CdRb2SiSe4 (I-42m), (110) face
functional: band alignment in G0W0 (on r²SCAN's bands)
remark: about 1.7 eV more on a face of like energy
G₀W₀ minimum band-edge margin for overall water splitting at neutral pH on the lowest-energy surface: -0.62 eV